Computed values

Calculations on an In atom (bonded to 4 O and 1 H; to 5 O without the defect; 2.20 Å from the defect) at an O vacancy holding one H (charge -1; as H on metal; the missing O was bonded to 2 In and 2 Zn; nearest metals Zn at 1.7 Å, In at 2.2 Å, Zn at 2.3 Å, In at 2.6 Å and Zn at 3.7 Å) in amorphous 3:1:1 indium-gallium-zinc oxide with LAK on r²SCAN geometries (remark: such values missed their lab check, which had only other elements; a learned potential made the glass; it may ionize in a larger cell; metals trap two of the electrons, and in HSE06 such forms are almost never as stable as charge +1) yield a ¹¹⁵In nuclear quadrupole coupling constant (C_Q) of 273 MHz.
Calculations on an In atom (bonded to 5 O; 3.59 Å from the defect) at an O vacancy with one H 2.9 Å away (charge -1; as H on metal; the missing O was bonded to 3 In and 1 Zn; the metals nearest to the vacant site are In at 1.9 Å, In at 2.1 Å, Zn at 2.2 Å, In at 2.2 Å and In at 3.6 Å) in amorphous 4:1:1 indium-gallium-zinc oxide with r²SCAN (remark: such values missed their lab check, which had only other elements; a learned potential made the glass; it may ionize in a larger cell; metals trap two of the electrons, and in HSE06 such forms are almost never as stable as charge +1) yield a ¹¹⁵In nuclear quadrupole coupling constant (C_Q) of 90 MHz and a quadrupolar asymmetry of 0.52.
With r²SCAN, we obtain for an In atom (bonded to 6 O; 3.79 Å from the defect) at an O vacancy holding one H (charge -1; as H on metal; the missing O was bonded to 1 In, 1 Ga and 1 Zn; nearest metals Ga at 1.5 Å, In at 1.9 Å, Zn at 2.4 Å, Ga at 3.4 Å and Ga at 3.6 Å) in amorphous 2:1:1 indium-gallium-zinc oxide (remark: such values missed their lab check, which had only other elements; a learned potential made the glass; it may ionize in a larger cell; metals trap two of the electrons, and in HSE06 such forms are almost never as stable as charge +1) a ¹¹⁵In nuclear quadrupole coupling constant (C_Q) of 115 MHz and a quadrupolar asymmetry of 0.25.
Calculations on an In atom (bonded to 5 O and 1 H; to 5 O without the defect; 2.33 Å from the defect) at interstitial H (charge -1; as H on metal; nearest metals In at 1.9 Å, In at 1.9 Å, In at 2.3 Å, In at 3.0 Å and Zn at 3.6 Å) in amorphous oxide of In and Zn in the atomic ratio 5:1 with HSE06 on r²SCAN geometries (remark: such values missed their lab check, which had only other elements; a learned potential made the glass; usually not the lowest form at this charge) yield a ¹¹⁵In nuclear quadrupole coupling constant (C_Q) of -334 MHz.